DFT results

Ca$_{2}$Rh$_{3}$Co$_{2}$B$_{4}$ [Fmmm]; r²SCAN; volume per atom 13 Å3/atom
Mg$_{4}$SnZnO$_{6}$ [P$\bar{3}$m1]; AM05; enthalpy of formation -2.1 eV per atom
Rb$_{2}$NaInBr$_{4}$ [P2/m]; TASK (remark: doubtful); reciprocal of the direction-averaged inverse hole effective mass 1.827 m₀
alpha-Li$_{2}$O, ε = +1% along [001], all other strain components zero; r²SCAN; energy relative to the unstrained structure 0.163 meV atom⁻¹; tension-positive uniaxial stress 1.907 GPa